Simulation summary

According to r²SCAN, the 36 Ga atoms in a-Ga-Zn-O (cation ratio Ga:Zn = 1:1) (defect-free, melt-quenched sample 4) (remark: not checked against measurements; a learned potential made the glass) has an initial-state Ga 1s XPS shift (std. dev. over atoms) of 0.22 eV, a minimum initial-state Ga 1s binding energy shift relative to the mean of -0.44 eV and a maximum initial-state Ga 1s binding-energy shift relative to the mean over these atoms of 0.44 eV.

According to r²SCAN, the 14 Ga atoms in amorphous indium gallium zinc oxide with an atomic ratio of In:Ga:Zn = 3:1:1 (defect-free, melt-quenched sample 6) (remark: not checked against measurements; a learned potential made the glass) has an initial-state Ga 1s XPS shift (std. dev. over atoms) of 0.19 eV, a minimum initial-state Ga 1s binding energy shift relative to the mean of -0.26 eV and a maximum initial-state Ga 1s binding-energy shift relative to the mean over these atoms of 0.36 eV.